Simulation summary

| Formula | Space group | Case | Method | Result | expt. |
|---|---|---|---|---|---|
| AlSBr | P21/m | - | DD-RSH-CAM | computed smallest direct gap 5.265 eV | - |
| C$_{14}$H$_4$Se$_{12}$ | P$\bar{1}$ | on the lattice of C14H4S12 | HSEsol+SOC | computed smallest direct gap 1.401 eV | - |
| GeSiO4 | C2221 | - | GW (G₀W₀@PBE) | computed smallest direct gap 7.448 eV | - |
| C$_4$H$_3$As$_3$ | Pc | - | DD-RSH-CAM | computed smallest direct gap 3.762 eV | - |
| Na2CdSTe | P3m1 | - | r2SCAN | computed smallest direct gap 1.905 eV | - |
| B4P3As | R3m | - | DD-RSH-CAM | computed smallest direct gap 3.733 eV | - |
| AlGa$_4$InN$_6$ | Cmmm | -0.8% uniaxial strain along [001] | evGW0@r2SCAN | computed smallest direct gap 2.415 eV | - |
| AsCdSbSr$_2$ | Cmc2$_1$ | - | r2SCAN | computed smallest direct gap 0.802 eV | - |
| sellaite (F$_2$Mg) | - | -3% biaxial strain in the (001) plane | optB88-vdW | computed smallest direct gap 7.021 eV | unstrained F2Mg (P42/mnm): optical gap = 11.8 eV (single crystal) |
| Cs$_2$O$_4$U | I4/mmm | +0.75% biaxial strain in the (001) plane | HSE06 | computed smallest direct gap 3.814 eV | - |
| K$_2$PdTe$_2$ | Cmc2$_1$ | - | revPBE0 | computed smallest direct gap 2.723 eV; median energy of the optical transitions 5.321 eV | - |
| C$_{10}$H$_3$Br$_2$Cl$_2$IN$_2$ | P1 | at 1 GPa | TASK | computed smallest direct gap 3.633 eV | - |
| MoN$_4$W | P$\bar{6}$m2 | +3% biaxial strain in the (11-20) plane, other dimensions held | HSE06 | computed smallest direct gap 1.351 eV; hole mass (harmonic mean over directions) 0.385 m_e; energy relative to the unstrained cell 51.20 meV/atom; mean in-plane stress, positive in tension 27.72 GPa | - |
| Li$_7$NbO$_6$ | R3 | +2% biaxial strain in the (11-20) plane | HSE06@PBE | computed smallest direct gap 5.967 eV | - |
| CsRbAgAs | P21/m | - | revM11 | computed smallest direct gap 5.623 eV | - |
| Al$_4$GaN$_5$ | I$\bar{4}$ | +3% uniaxial strain along [110], other dimensions held | GW (G₀W₀@r2SCAN) | computed smallest direct gap 5.057 eV | - |